At the DFT (LDA) level, NiAs-type CrSb (space group P63/mmc) shows an average DOS within approximately ±0.4 eV of the Fermi level of 0.630 states/eV per atom, a near-E_F spin polarization of 25.42 % and a largest on-site spin moment of 2.687 Bohr magnetons. Experiment gives it an ordered moment of 2.7 μB (B8_1 (NiAs type), for Cr, given as 2S, below Neel point, neutron diffraction). At the DFT (PBEsol) level, the titanium niobium boride TiNbB2 (space group #38) (remark: doubtful: it relaxed to a cell whose proportions differ from the given one's by over 8%) shows an average DOS within approximately ±0.4 eV of the Fermi level of 0.417 states/eV per atom. According to DFT (LDA), the manganese magnesium indium carbide Mn6MgInC2 (space group #225) has an average DOS within approximately ±0.4 eV of the Fermi level of 1.024 states/eV per atom, a near-E_F spin polarization of -21.27 % and a largest on-site spin moment of 1.357 Bohr magnetons. At the DFT (PBE) level, A15 Nb3Ga (space group #223) shows an average DOS within approximately ±0.4 eV of the Fermi level of 1.289 states/eV per atom. At the DFT (PBEsol) level, a neutral Bi-on-S antisite in Pd3Bi2S2 (space group R-3m) (28-atom cell) shows an average DOS within approximately ±0.4 eV of the Fermi level of 0.389 states/eV per atom. At the DFT (PBEsol) level, Sr replacing Ca in Ca-In compound CaIn2 (space group #194) (substituted fraction x = 1/12) shows an average DOS within approximately ±0.4 eV of the Fermi level of 0.207 states/eV per atom. At the DFT (PBEsol) level, a neutral C vacancy in Ti2CN (space group #166) (supercell size: 32 atoms) shows an average DOS within approximately ±0.4 eV of the Fermi level of 0.320 states/eV per atom. According to DFT (PBE), Ga replacing Si (next to 2 Nb, 6 Si and 4 Ta) in ordered Nb0.5Ta0.5Si (space group #25) (25% Ga doping) has an average DOS within approximately ±0.4 eV of the Fermi level of 0.418 states/eV per atom.